Simulation summary

the gas-phase dissociative electron attachment e⁻ + TiCl4(thf) → TiCl4⁻ + THF, thf: tetrahydrofuran
functional: r2SCAN-D4//ωB97X-D3(BJ)
remark: not checked against measurements
thermochemical threshold at 0 K: -1.87 eV